{"compound": "Nb_5 cluster on the bare CoSi2(111) surface, Si-Co-Si trilayer termination", "system": "lowest heaped or upright form", "method": "r2SCAN+rVV10", "r_min(Nb-Nb) within the cluster [Å]": 2.53, "shortest adsorbate–Si(surface) distance [Å]": 2.46, "Bader net charge on the supported cluster (positive = electron-deficient) [e]": 3.23, "cluster-projected net spin moment, Hirshfeld scheme [μB]": 1.3, "adhesion energy relative to the free cluster frozen in its supported geometry (positive = bound) [eV]": 20.33}
{"compound": "bilayer of H-WSeTe (Se-W-Te from the bottom) on H-WSeTe (Te-W-Se from the bottom) in AbA BaB stacking", "system": "sites lettered from the bottom, anions in capitals", "method": "LDA", "remark": "not checked against measurements", "vertical distance between the nearest atomic planes of adjacent layers [Å]": 3.036, "interlayer shear phonon frequency with the layers treated as rigid [cm-1]": 15.3, "layer-breathing phonon frequency with the layers treated as rigid [cm-1]": 26.9}
{"compound": "tungsten oxide WO3", "space_group": "P21/c", "system": "Pd replacing W (Pd_{W})", "method": "DD-RSH-CAM", "remark": "less sure for a partly filled d or f shell", "E(-/+) - E_VBM [eV]": 1.94, "E_CBM - E(-/+) [eV]": 1.92}
{"compound": "Si(111) with a full monolayer of OH in on-top sites", "system": "surface O atom (bonded to H and Si, and to Zr of the adsorbate; 0.1 Å below the adsorbate-free surface's top heavy atom; one of 2 alike) beside reacted ZrCl4 (split into Cl3Zr (on O) and Cl (with no bond to the surface)), coverage 0.87 per nm²", "method": "r2SCAN ΔSCF on r2SCAN+rVV10 geometries", "remark": "its lab check passed, but had no case like this; an idealized termination; other products may be lower", "EB(O 1s) (adsorbate-free surface E_vac = 0, calibrated to one experimental line) [eV]": 537.35}
{"compound": "Mg3CdTe4", "space_group": "P-43m", "system": "Hf on Cd's site, an ordered alloy", "method": "r2SCAN+rVV10", "nearest-neighbor Hf-Te distance (charge state 0) [Å]": 2.85, "off-centre displacement of the Hf atom at charge 0 [Å]": 0.00}
{"compound": "solution-phase reaction [As(HPO4)(OH)4]⁻ + H3PO4 ⇌ [As(H2PO4)2(OH)4]⁻ in water", "system": "ligand, in any protonation state: phosphate", "method": "r2SCAN-D4/SMD//B3LYP-D4 with 12 explicit outer waters", "remark": "not checked against measurements, and ωB97M-V/SMD's mean absolute error on binding constants is 2.5 log units", "log K at 25 °C": -5.0}
{"compound": "sapphire (Al2O3)", "system": "Hf–O defect pair (Hf_{Al}–O_{i}), in its lowest form at each charge", "method": "HSE06", "remark": "not checked against measurements", "lowest of the three principal elastic dipole components, charge -1, Fermi level pinned to the VBM (positive = lattice dilation) [eV]": 18.4, "P2 (principal elastic dipole components ordered P1 ≤ P2 ≤ P3, positive = expansive), q = -1, EF = E_VBM [eV]": 32.5, "largest principal elastic dipole component, q = -1, Fermi level referenced to and set at the VBM (positive sign for lattice dilation) [eV]": 38.0}
{"compound": "the reaction Ir(CH2CHCHCH2)(Cp)* → Ir(cyclo[CCHCHCHCH])(CH2CHCHCH2)* + H* on Ir(211) precovered with 7.7 CO per nm²", "system": "1.82 nm² cell", "method": "RPBE//rev-vdW-DF2", "remark": "the reactant is unbound in this method, so this means little", "forward activation barrier from the adsorbed reactant [eV]": 1.30}
{"compound": "amorphous InGaZnO4 with a surface OH density of 6.9 nm⁻²", "system": "band of the O-H stretch of OH bonded to Ga (one mode per cell) at the reacting site after the step O-H* + O-ZnEt* → (O)2Zn* + C2H6 (earlier: ZnEt2 binds at O-H and loses Et as C2H6), 1.2 nm² cell", "method": "r2SCAN+rVV10", "remark": "one small patch, and a learned potential made the glass; the product may have lower forms", "mean internuclear distance r of the bonds taking part in the stretch [Å]": 0.962, "Cartesian IFC between the bonded atoms in the bond direction [eV/Å²]": 50.1}
{"compound": "bare GaAs(110) slab", "system": "etch step CH2F2(g) → CH2F (on 1 As) + F (on 1 Ga) (CH2F2 breaking its C-F bond), 1.35 nm² cell", "method": "HSE06-D3(BJ)//r2SCAN+rVV10", "remark": "not checked against measurements", "activation energy from the adsorbed state [eV]": 1.03, "saddle-point energy relative to the separated-reactant asymptote [eV]": 0.71, "backward activation energy Ea,b [eV]": 1.60, "overall forward barrier (maximum energy rise between any two states in reaction order) [eV]": 1.03}
{"compound": "gas-phase ligand exchange MoO2(acac)2 + SiH2I2 → MoO2(acac)I + SiH2IOC(CH3)(CHC(CH3)(O))", "system": "acac: acetylacetonate", "method": "PBE0-D3(BJ)//ωB97X-D3(BJ)", "remark": "not checked against measurements", "enthalpy change from reactants to products at 298 K [kJ/mol]": 15.0}
{"compound": "baddeleyite-type HfO2", "system": "N–Y defect pair (N_{O}–Y_{Hf}), charge -1, spin 1/2, on the O site with 4 Hf at a mean 2.20 Å, about C1 symmetry, nucleus: N with 3 Hf at 2.15 to 2.22 Å and 1 Y at 2.45 Å, part of the defect and with the most spin", "method": "PBEsol on HSE06 geometries", "remark": "this charge is never the stable one", "isotropic hyperfine parameter A_iso of ¹⁴N [MHz]": 14.5, "dipolar hyperfine coupling T of ¹⁴N (A∥ = A_iso + 2T) [MHz]": 31.5, "e²Qq/h (¹⁴N) [MHz]": 5.37, "∫(ρ↑ − ρ↓) dV over the atom's Voronoi cell [electrons]": 0.712}